{"formula": "a-InGaO (In:Ga = 2:1)", "case": "Ga atom (bonded to 5 O; to 6 O without the defect; 2.09 Å from the defect) at an O vacancy (charge 0; the missing O was bonded to 1 In and 2 Ga; nearest metals Ga at 1.5 Å, In at 2.1 Å, Ga at 2.1 Å, In at 3.0 Å and In at 3.5 Å)", "xc": "r2SCAN", "remark": "such values missed their lab check; a learned potential made the glass", "NQCC C_Q for Ga-71 [MHz]": -18.0, "EFG asymmetry parameter η": 0.54}
{"formula": "gas-phase complex formed between Ta(CH3)3Cl2 and CH3C(O)OH before protolysis releases CH4 and leaves Ta(CH3C(O)O)(CH3)2Cl2", "case": "spin-zero state", "xc": "ωB97X-D3(BJ)", "r(H–C) for the bond made in the reaction [Å]": 3.43, "Mayer bond order (MBO) of the H–C bond created during the reaction": 0.00}
{"formula": "MgZnO2 in space group Pmc2₁ with 3.12% Al substitution on the Mg sublattice, 6.6×10²⁰ cm⁻³", "case": "ordered alloy, periodic dopants in charge state q = 0, undoped lattice parameters from r2SCAN, w/o SOC", "xc": "r2SCAN", "remark": "not checked against measurements", "penetration of the Fermi level into the conduction band of the impurity-free host with as many electrons in a uniform positive background [eV]": 0.754}
{"formula": "diffusion of B interstitials along the Σ5 (210) symmetric tilt boundary with [001] tilt axis in CsCl-type NiAl", "xc": "PBEsol", "remark": "not checked against measurements", "ΔE_seg (reference: same defect in bulk NiAl, negative = segregation favored) [eV]": -3.13}
{"formula": "reaction ScCp2* + AlH3Cl* → ScHCp2* + AlH2Cl* on Al/Sc-terminated Al3Sc(111)", "xc": "harmonic transition-state theory on r²SCAN+rVV10//rev-vdW-DF2", "remark": "the same calculation in rev-vdW-DF2 missed its lab check on barriers; an adsorbate's ring lies on the surface, and has nearly left its metal; only an estimate, as no saddle converged", "log10 of the reverse rate constant in s⁻¹ at 300 °C, per site at unit coverages": 8.3}
{"formula": "dinickel silicide", "sg": "#62", "case": "phosphorus hopping between interstitial positions, in its stable configuration P displaces Si and occupies its site, along [010], where diffusion is fastest, P2 pressure of 1 bar, dilute limit assumed, compound formation neglected", "xc": "r²SCAN+rVV10 + harmonic transition-state theory on rescaled r²SCAN geometries and vibrations", "remark": "not checked against measurements; the lowest interstitial has a host atom off its site, which may take a high barrier to reach; in the undisturbed crystal it would dissolve less, bind to vacancies more strongly and perhaps move faster; the small cell strains the saddle, raising its energy; reaching this path from the most stable site may cost more", "log10 permeability in atoms/(m·s) at 100 °C": -24.7, "log10 permeability in atoms/(m·s) at 400 °C": -5.9, "log10 permeability in atoms/(m·s) at 800 °C": 2.9}
{"formula": "gold", "sg": "#225", "case": "one boron atom captured by a single vacancy", "xc": "RPBE on rescaled r²SCAN geometries", "remark": "not checked against measurements", "log10 of the vacancy-to-host-atom ratio at which half of the boron is trapped at 100 °C": -2.4, "log10 of the vacancy-to-host-atom ratio at which half of the boron is trapped at 400 °C": -1.6, "log10 of the vacancy-to-host-atom ratio at which half of the boron is trapped at 800 °C": -1.3}
{"formula": "InP (F-43m) with Zr on 3.12% of the In sites (6.1×10²⁰ cm⁻³)", "case": "periodic array of neutral dopants, at the undoped r2SCAN+rVV10 lattice, site symmetry -42m, no spin-orbit coupling", "xc": "r2SCAN", "remark": "not checked against measurements; another form is close in energy, and other methods may prefer it; dopant states pin the Fermi level, so the carrier count is an estimate", "atom-projected weight of Zr at the conduction band edge EC [%]": 0.3, "CBM exchange splitting ΔEex (minority − majority) [eV]": 0.007}